First-principles data

D019 Fe3Ga, +2% uniaxial strain along [0001] by DFT (PBEsol) => density of states within about 0.2 eV of the Fermi energy 0.727 states/eV per atom, degree of spin polarisation around EF -2.13 %, highest spin magnetic moment among all atomic sites 2.191 μB, E_MAE (easy axis > 0) -0.141 meV/atom, MAE density (easy axis if positive) -1.936 MJ/m³, orbital magnetic moment μL of the most magnetic species 0.053 μB [expt.: unstrained Fe3Ga (Fm-3m): ordered moment 1.5 μB (for Fe, 298 K, site A)]
HfTaSnTe6 [#156] by SCAN => density of states within about 0.2 eV of the Fermi energy 0.455 states/eV per atom
Zr2Ag [#65] by EAM (force field) => bulk modulus B0 106 GPa
Cr4Co8Sn3Si [#166] by SevenNet-l3i5 (machine-learned potential) => atomic volume 12.9 Å³ per atom
Li2Ga3AlIn2 [#71] by hybrid DFT (HSE06) => density of states within about 0.2 eV of the Fermi energy 0.310 states/eV per atom
PdAgSn6 [#2] by DFT (PBEsol) => atomic volume 23.9 Å³ per atom
C5H4N2O3Te2 [#2] by vdW-DF3-opt1 (remark: doubtful) => hole effective mass (harmonic mean over directions) 1.765 m_e
Sn3SiO8 [#21] by DFT (r2SCAN) => bulk modulus B0 182 GPa
CoCu11 [#12], +4.5% biaxial strain in the (010) plane by DFT (r2SCAN) => longest Co–neighbour distance in the first coordination sphere 2.649 Å, relative change in the (010) interplanar spacing -3.041 %
CdClI [#10] by PBEsol+D3 => formation enthalpy -1.23 eV/atom
Co5Ni3Pt2 [#38] by SevenNet-l3i5 (machine-learned potential) => formation enthalpy 0.00 eV/atom
NaLi2Rh3S6 [#148], +1.6% uniaxial strain along [0001], other dimensions held by GLLB-SC => hole effective mass (harmonic mean over directions) 1.499 m_e
C40 CrSi2 [#180] by DFT (r2SCAN) => theoretical band-gap energy 0.57 eV [expt.: band gap 0.3 eV (approximate value)]
Sr2HfNiO6 [#123], -2.25% biaxial strain in the (110) plane by DFT (r2SCAN) => theoretical band-gap energy 0.00 eV
Hf2ZrTiO8 [#12] by hybrid DFT (HSE06) => atomic volume 11.9 Å³ per atom
diamond-cubic Ge [Fd-3m] by Tersoff (force field) => Voigt–Reuss–Hill shear modulus 57.92 GPa, VRH Young's modulus 138.5 GPa, single-crystal elastic constant C11 138.3 GPa, single-crystal elastic constant C12 44.65 GPa, single-crystal elastic constant C44 66.79 GPa, Hill-averaged Poisson ratio 0.196 [expt.: shear modulus 56.46 GPa, Young's modulus 131.7 GPa (298 K), C11 128.53 GPa (single crystal, 293 K, high purity), C12 48 GPa (single crystal, 300 K), C44 67 GPa (single crystal, 293 K, ultrasonic), Poisson's ratio 0.26 (296 K)]